Q: What does r2SCAN meta-GGA give for trigonal CrO₆PtY (No. 163)?
A: The Y-4d N(E_F) per eV per Y atom is 0.085, the Pt-5d N(E_F) per eV per Pt atom is 0.46, the Cr-3d N(E_F) per eV per Cr atom is 1.30 and the O-2p N(E_F) per eV per O atom is 0.26.

Q: What does r2SCAN meta-GGA give for Hf2TiPd (P4/mmm)?
A: The Hf-5d N(E_F) per eV per Hf atom is 0.83, the Ti-3d N(E_F) per eV per Ti atom is 0.58 and the Pd-4d N(E_F) per eV per Pd atom is 0.23.

Task: estimate the r2SCAN meta-GGA result for Hf2Co3Si5 (Cmc21).
Answer: Hf-5d N(E_F) per eV per Hf atom 0.40, Co-3d N(E_F) per eV per Co atom 0.33 and Si-3p N(E_F) per eV per Si atom 0.12

Q: What does r2SCAN meta-GGA give for tetragonal MnRu₅V₂ (No. 139)?
A: The V-3d N(E_F) per eV per V atom is 1.07, the Mn-3d N(E_F) per eV per Mn atom is 0.81 and the Ru-4d N(E_F) per eV per Ru atom is 1.08.

Task: estimate the r²SCAN+rVV10 result for monoclinic MnNi₃Te₈ (No. 12).
Answer: Ni-3d N(E_F) per eV per Ni atom 0.51, Mn-3d N(E_F) per eV per Mn atom 0.42, Te-5s N(E_F) per eV per Te atom 0.022 and Te-5p N(E_F) per eV per Te atom 0.44

Q: What does r2SCAN meta-GGA give for trigonal LaRhTe (No. 156)?
A: The La-5d N(E_F) per eV per La atom is 0.41, the La-4f N(E_F) per eV per La atom is 0.037, the Rh-4d N(E_F) per eV per Rh atom is 0.093, the Te-5s N(E_F) per eV per Te atom is 0.007 and the Te-5p N(E_F) per eV per Te atom is 0.062.

Q: What does r2SCAN meta-GGA give for orthorhombic Ag₂Sr₃Zn₉ (No. 71)?
A: The Sr-4d N(E_F) per eV per Sr atom is 0.66, the Ag-4d N(E_F) per eV per Ag atom is 0.037 and the Zn-3d N(E_F) per eV per Zn atom is 0.006.

Task: estimate the r2SCAN meta-GGA result for tetragonal FePd₄V (No. 123).
Answer: V-3d N(E_F) per eV per V atom 1.33, Fe-3d N(E_F) per eV per Fe atom 0.81 and Pd-4d N(E_F) per eV per Pd atom 0.36

Task: estimate the r2SCAN meta-GGA result for CoPt2Zn (Pmmm).
Answer: Co-3d N(E_F) per eV per Co atom 0.58, Pt-5d N(E_F) per eV per Pt atom 0.20 and Zn-3d N(E_F) per eV per Zn atom 0.008

Q: What does r2SCAN meta-GGA give for tetragonal CuY₂Zn (No. 123)?
A: The Y-4d N(E_F) per eV per Y atom is 0.89, the Cu-3d N(E_F) per eV per Cu atom is 0.12 and the Zn-3d N(E_F) per eV per Zn atom is 0.012.

Q: What does r²SCAN+rVV10 give for monoclinic AsSeTl₅ (No. 11)?
A: The Tl-6s N(E_F) per eV per Tl atom is 0.027, the Tl-6p N(E_F) per eV per Tl atom is 0.14, the As-4s N(E_F) per eV per As atom is 0.035, the As-4p N(E_F) per eV per As atom is 0.25 and the Se-4p N(E_F) per eV per Se atom is 0.086.

Q: What does r2SCAN meta-GGA give for tetragonal MgRhZn₂ (No. 139)?
A: The Rh-4d N(E_F) per eV per Rh atom is 0.44 and the Zn-3d N(E_F) per eV per Zn atom is 0.006.

Task: estimate the r2SCAN meta-GGA result for cubic AlMnV₆ (No. 200).
Answer: V-3d N(E_F) per eV per V atom 0.53, Mn-3d N(E_F) per eV per Mn atom 0.33 and Al-3p N(E_F) per eV per Al atom 0.064

Q: What does r²SCAN+rVV10 give for La4Bi2Te (I-42d)?
A: The La-5d N(E_F) per eV per La atom is 1.38, the La-4f N(E_F) per eV per La atom is 0.13, the Bi-6s N(E_F) per eV per Bi atom is 0.008, the Bi-6p N(E_F) per eV per Bi atom is 0.17, the Te-5s N(E_F) per eV per Te atom is 0.008 and the Te-5p N(E_F) per eV per Te atom is 0.095.

Q: What does r2SCAN meta-GGA give for Sr2Rh2P (C2/c)?
A: The Sr-4d N(E_F) per eV per Sr atom is 0.066, the Rh-4d N(E_F) per eV per Rh atom is 0.070 and the P-3p N(E_F) per eV per P atom is 0.10.

Task: estimate the r2SCAN meta-GGA result for rhombohedral Ag₃NiS₈Sb₃ (No. 166).
Answer: Ag-4d N(E_F) per eV per Ag atom 0.11, Ni-3d N(E_F) per eV per Ni atom 0.12, Sb-5s N(E_F) per eV per Sb atom 0.21, Sb-5p N(E_F) per eV per Sb atom 0.060 and S-3p N(E_F) per eV per S atom 0.29

Task: estimate the r2SCAN meta-GGA result for tetragonal S₄Sc₃ (No. 139).
Answer: Sc-3d N(E_F) per eV per Sc atom 0.52 and S-3p N(E_F) per eV per S atom 0.044

Q: What does r2SCAN meta-GGA give for hexagonal Mg₂Pd₃Zr₃ (No. 193)?
A: The Zr-4d N(E_F) per eV per Zr atom is 1.77 and the Pd-4d N(E_F) per eV per Pd atom is 0.26.

Task: estimate the r2SCAN meta-GGA result for cubic Co₃Mg₃Si₈ (No. 216).
Answer: Co-3d N(E_F) per eV per Co atom 0.55 and Si-3p N(E_F) per eV per Si atom 0.33

Task: estimate the r2SCAN meta-GGA result for orthorhombic Mg₅Pt₆Rh (No. 71).
Answer: Rh-4d N(E_F) per eV per Rh atom 1.24 and Pt-5d N(E_F) per eV per Pt atom 0.27

Q: What does r2SCAN meta-GGA give for La2Pd17 (R-3m)?
A: The La-5d N(E_F) per eV per La atom is 0.23, the La-4f N(E_F) per eV per La atom is 0.018 and the Pd-4d N(E_F) per eV per Pd atom is 1.17.

Q: What does r2SCAN meta-GGA give for monoclinic CNV₄ (No. 14)?
A: The V-3d N(E_F) per eV per V atom is 0.76, the C-2p N(E_F) per eV per C atom is 0.035 and the N-2p N(E_F) per eV per N atom is 0.033.

Task: estimate the r2SCAN meta-GGA result for orthorhombic B₂Rh₆Si (No. 71).
Answer: Rh-4d N(E_F) per eV per Rh atom 1.15, Si-3p N(E_F) per eV per Si atom 0.099 and B-2p N(E_F) per eV per B atom 0.11

Task: estimate the r2SCAN meta-GGA result for monoclinic Ag₃P₂S₈Yb (No. 15).
Answer: Ag-4d N(E_F) per eV per Ag atom 0.32, Yb-5d N(E_F) per eV per Yb atom 0.062, Yb-4f N(E_F) per eV per Yb atom 3.60, P-3p N(E_F) per eV per P atom 0.017 and S-3p N(E_F) per eV per S atom 0.41

Task: estimate the r2SCAN meta-GGA result for cubic AlCoIrSc (No. 216).
Answer: Sc-3d N(E_F) per eV per Sc atom 0.086, Co-3d N(E_F) per eV per Co atom 0.15, Ir-5d N(E_F) per eV per Ir atom 0.078 and Al-3p N(E_F) per eV per Al atom 0.036

Q: What does r2SCAN meta-GGA give for tetragonal GaGe₅La₈ (No. 82)?
A: The La-5d N(E_F) per eV per La atom is 0.45, the La-4f N(E_F) per eV per La atom is 0.065, the Ga-4s N(E_F) per eV per Ga atom is 0.009, the Ga-4p N(E_F) per eV per Ga atom is 1.61, the Ge-4s N(E_F) per eV per Ge atom is 0.011 and the Ge-4p N(E_F) per eV per Ge atom is 0.31.

Task: estimate the r2SCAN meta-GGA result for hexagonal AsGdPt (No. 194).
Answer: Gd-5d N(E_F) per eV per Gd atom 0.28, Gd-4f N(E_F) per eV per Gd atom 0.018, Pt-5d N(E_F) per eV per Pt atom 0.087, As-4s N(E_F) per eV per As atom 0.009 and As-4p N(E_F) per eV per As atom 0.094

Task: estimate the r2SCAN meta-GGA result for ScCo2Ga (P4/mmm).
Answer: Sc-3d N(E_F) per eV per Sc atom 0.050, Co-3d N(E_F) per eV per Co atom 0.057, Ga-4s N(E_F) per eV per Ga atom 0.003 and Ga-4p N(E_F) per eV per Ga atom 0.011

Task: estimate the r2SCAN meta-GGA result for tetragonal RuW₈ (No. 139).
Answer: W-5d N(E_F) per eV per W atom 0.57 and Ru-4d N(E_F) per eV per Ru atom 1.10

Q: What does r2SCAN meta-GGA give for orthorhombic AlCaLaRh₂ (No. 44)?
A: The Ca-3d N(E_F) per eV per Ca atom is 0.17, the La-5d N(E_F) per eV per La atom is 0.65, the La-4f N(E_F) per eV per La atom is 0.077, the Rh-4d N(E_F) per eV per Rh atom is 0.27 and the Al-3p N(E_F) per eV per Al atom is 0.53.

Q: What does r²SCAN+rVV10 give for monoclinic La₄PSbTe₂ (No. 10)?
A: The La-5d N(E_F) per eV per La atom is 0.71, the La-4f N(E_F) per eV per La atom is 0.11, the Sb-5s N(E_F) per eV per Sb atom is 0.002, the Sb-5p N(E_F) per eV per Sb atom is 0.087, the P-3p N(E_F) per eV per P atom is 0.054 and the Te-5s N(E_F) per eV per Te atom is 0.002.

Task: estimate the r²SCAN+rVV10 result for monoclinic Ba₂Bi₄In₂Y (No. 12).
Answer: Ba-5d N(E_F) per eV per Ba atom 0.21, Y-4d N(E_F) per eV per Y atom 0.31, In-5s N(E_F) per eV per In atom 0.26, In-5p N(E_F) per eV per In atom 0.13, Bi-6s N(E_F) per eV per Bi atom 0.016 and Bi-6p N(E_F) per eV per Bi atom 0.28